- NH3 adsorbed on bare monoclinic ZrO2(-111), coverage 0.75 per nm², intact: r2SCAN+rVV10 ΔE_ads (negative means binding) -1.32 eV